Computed values

DFT (PBEsol) gives GeNi5 (1 0 0) [C2/m] (14.7 Å slab) a magnetic moment of 0.18 μB/atom. PBEsol+SOC predicts that AmCl3 (10-10) [P63/m] (12.7 Å slab) has a magnetic moment of 1.41 μB/atom. AM05 predicts that a (001) film of Co5Ni2 (about 11 Å thick ({210} on the underlying cubic axes)) has a magnetic moment of 1.39 μB/atom. r2SCAN meta-GGA predicts that F6GaV [P-1] has a magnetic moment of 0.25 μB/atom. DFT (PBEsol) gives Mn2SiY (11-20) [R3m] (7.7 Å slab) (remark: doubtful) a magnetic moment of 0.44 μB/atom. r2SCAN meta-GGA gives a slab model of the (100) surface of GaMnPd2 (film thickness ca. 8 Å, Miller indices {110} in the underlying tetragonal lattice, Al substitution at the outermost Ga positions) a magnetic moment of 1.16 μB/atom. DFT (PBEsol) gives AlCCr2 (11-20) [R-3m] (8.4 Å slab) a magnetic moment of 0.60 μB/atom. r2SCAN meta-GGA predicts that LaOSe2V (0 1 0) [C2/m] (7.8 Å slab) has a magnetic moment of 0.40 μB/atom. r2SCAN meta-GGA predicts that Co2Ni3 [R-3m] has a magnetic moment of 1.15 μB/atom. rVV10 gives MnSnSe4 [C2/m] a magnetic moment of 0.45 μB/atom. MGGAC gives a (111) film of MoO2 (about 8 Å thick, with Se for the outermost O) a magnetic moment of 0.21 μB/atom. r2SCAN meta-GGA predicts that Co8NbTi6V [I4/mmm] (remark: doubtful: the run may have ended in a false, metastable or unconverged electronic or spin state) has a magnetic moment of 0.40 μB/atom. LDA+U+SOC predicts that K2NiF4 [I4/mmm] (remark: not the ground state) has a magnetic moment of 0.28 μB/atom. r2SCAN+rVV10 predicts that the (001) surface of Cr2Rh3Pt4 [C2/m] (22.9 Å film) (remark: not the ground state; doubtful) has a magnetic moment of 0.37 μB/atom. r2SCAN meta-GGA predicts that Co3Nb [Pmmn] has a magnetic moment of 0.58 μB/atom. When Co3Nb (C15, Fd-3m) is measured, the saturation moment per atom is 0.128 μB. r2SCAN meta-GGA predicts that Co2AgAl4 [R-3m] has a magnetic moment of 0.25 μB/atom.